Simulation summary

[r²SCAN] MgSnP2 in I-42d, +3.6% uniaxial strain along [110], other dimensions held: energy relative to the unstrained structure = 10.26 meV per atom, uniaxial stress (tension positive) = 3.557 GPa
[HSE] monoclinic BaSrTiSe₄ in P2₁/m: mean nearest-neighbour (NN) separation for selenium = 2.365 Å
[rSCAN] tetragonal WMoGa in I4mm: near-Fermi-level density of states (DOS, window half-width ≈ 0.2 eV) = 0.781 states/eV per atom, average band velocity magnitude at EF = 3.733 10⁵ m/s
[PET-MAD-S 1.6 (machine-learned potential)] monoclinic La₂AsTe in C2/m: atomic volume = 32 Å3/atom
[r²SCAN] CaHfPt2 in P4/mmm: room-temperature resistivity = 14 μΩ-cm
[mBJ] trigonal B₂NP in P3m1, (112̄0) plane strained biaxially by +1.5%: computed bandgap = 1.3 eV
[GGA-PBEsol] orthorhombic Cu₂GeSe₂Te in Imm2 (remark: without LO-TO splitting): top zone-centre optical mode = 258 cm^-1
[GGA-PBEsol] tetragonal AgCuSn in I4/mmm: atomic volume = 18 Å3/atom